DFT results

Within DFT-LDA, Ir2PtTi3 (space group P4/mmm, #123) (-1.2% biaxial strain in the (001) plane) is found to have a mean atomic volume of 14 A^3/atom. Bi3In4Sb (space group P-43m, #215) was studied in DFT (PBEsol), where its ω_max(Γ) of the simulation cell equals 158.3 1/cm and its mixing energy relative to InSb and InBi in the F-43m structure equals 3.444 meV/atom. Within r2SCAN+rVV10+SOC, CdHg2Te4Zn (space group P-4m2, #115) (-2% biaxial strain in the (110) plane) is found to have an energy difference ΔE with respect to the unstrained lattice of 3.825 meV/atom and an average in-plane stress (tensile positive) of -0.952 GPa. Within DFT (PBEsol), Al2Ir5La (space group I4/mmm, #139) (on the lattice of LaPt5Al2) is found to have a lowest q = 0 optical phonon frequency ν_opt (minus sign if imaginary) of 29.92 1/cm. Within DFT (r2SCAN), Cd7Se5Te2 (space group R3m) is found to have a mean atomic volume of 31 A^3/atom. Within LDA (VWN), Cl6Cs2LiSc (space group P-3m1, #164) (on the lattice of Cs2LiAlCl6) is found to have a calculated band gap of 3.7 eV. potassium nitrate (space group R32, #155) was studied in DSH, where its calculated band gap equals 9.3 eV. Al3As5In3P (space group P3m1, #156) was studied in revTPSS, where its electron effective mass m* equals 0.08 m_0. Within hybrid DFT (HSE06), In2NPSc4Y2 (space group I4/mmm, #139) is found to have a bulk modulus K of 86 GPa. HgPb2Sn2Te5 (space group Cm, #8) was studied in DFT (PBEsol) (remark: without LO-TO splitting), where its highest optical phonon frequency at Γ equals 151 1/cm. Within PET-MAD-S 1.6 (machine-learned potential), MgSc2Zr (space group P4mm, #99) is found to have a lowest q = 0 optical phonon frequency ν_opt (minus sign if imaginary) of 114.6 1/cm. As2Ir2Rb (space group I4/mmm, #139) was studied in DFT (r2SCAN), where its lowest q = 0 optical phonon frequency ν_opt (minus sign if imaginary) equals 72.13 1/cm. cubic perovskite BaNbO3 (space group Pm-3m, #221) was studied in hybrid DFT (HSE06), where its D(E) averaged from about 0.4 eV below to about 0.4 eV above EF equals 0.217 states/eV per atom. Cu2MnPt (space group I4/mmm, #139) (+4.5% uniaxial strain along [110], other dimensions held) was studied in hybrid DFT (HSE06), where its calculated band gap equals 0.0 eV. S4Se2Sn2Zr (space group P3m1, #156) was studied in r2SCAN+D3(BJ), where its calculated band gap equals 0.8 eV. Within DFT (PBEsol), Br2Ca2ClO2 (space group Cm, #8) is found to have a mean atomic volume of 22 A^3/atom. Within hybrid DFT (HSE06), Al2Ru (space group Fddd, #70) (-1.5% uniaxial strain along [010]) is found to have a calculated smallest valence-to-conduction band gap at the same k-point of 1.753 eV, an energy difference ΔE with respect to the unstrained lattice of 3.250 meV/atom and a σ (uniaxial, tension positive) of -5.178 GPa. HfO3Sn (space group R3m, #160) was studied in DFT (PBEsol), where its transverse elastic wave velocity in the polycrystal equals 2.588 km s⁻¹ and its Debye temperature derived from elastic moduli equals 356.1 K. Within r2SCAN+D3(BJ)-ATM, LiAgIn2S4 (space group I-4) is found to have a hole effective mass (harmonic mean over directions) of 0.560 m_0. ScHfAl (space group P4/nmm) (on the lattice of ScHfSn) was studied in DFT (r2SCAN), where its nearest-neighbor distance averaged over all atoms equals 2.983 Å and its ⟨d⟩ from the Al site to its 9 NNs equals 3.015 Å. Within DFT (r2SCAN), Al2Ga2N5Sc (space group R3m, #160) (remark: without LO-TO splitting) is found to have a highest optical phonon frequency at Γ of 806 1/cm. Co2La2O3S2 (space group I4/mmm, #139) was studied in DFT (PBEsol) (remark: not the ground state), where its bulk modulus K equals 86 GPa. Within PET-OMat-S (machine-learned potential), Cl6CsGeK (space group F-43m, #216) is found to have a mean atomic volume of 31 A^3/atom. GaInN4Y2 (space group R3m, #160) was studied in PET-MAD-S 1.6 (machine-learned potential), where its formation enthalpy equals -0.9 eV atom⁻¹.